According to LDA, FePt6Hg (P4/mmm) (remark: doubtful: it includes the strain energy of another functional's geometry) has a formation energy of -0.09 eV/atom.
At the HSE06 level, CoGa2SSe3 (P1) (remark: not the ground state) shows a formation energy of -0.78 eV/atom.
According to PET-OMat-S (machine-learned potential), Fe3In (Pm-3n) has a formation energy of 0.21 eV/atom.
According to r2SCAN+rVV10, Cs2MnBr4 (I4/mmm) (remark: not the ground state) has a formation energy of -1.92 eV/atom.
According to HSE06, K2NiF4-type Sr2HfO4 has a formation energy of -3.32 eV/atom.
According to PBEsol, ScPt2Ga (Cmcm) has a formation energy of -1.03 eV/atom.
At the r2SCAN level, Fr4Mg2Se3S (Cm) shows a formation energy of -1.44 eV/atom.
According to r2SCAN+D3(BJ)-ATM+SOC, C14H4F6N4 (P-1) has a formation energy of -0.49 eV/atom.
At the MS0 level, Cu6Sn (R-3m) (remark: doubtful: it includes the strain energy of another functional's geometry) shows a formation energy of 0.03 eV/atom.
According to HSE06, Ti2CrMo (P4/mmm) (remark: doubtful: it includes the strain energy of another functional's geometry) has a formation energy of 0.04 eV/atom.
At the TPSS level, Ti3AuIn2 (P4/mmm) shows a formation energy of -0.26 eV/atom.
At the HSE06 level, Ti2WHf3 (P4/mmm) shows a formation energy of 0.23 eV/atom.